Calculated properties

## interface of Ga0.9375Al0.0625N with Al0.75In0.25N, strained to GaN (0001)
HSE06+SOC results
computed bandgap of Ga0.9375Al0.0625N: 3.35 eV

## Al0.1875Ga0.8125N/In0.25Al0.75N on Al0.1875Ga0.8125N(10−10)
HSE06+SOC results
computed bandgap of Al0.1875Ga0.8125N: 3.62 eV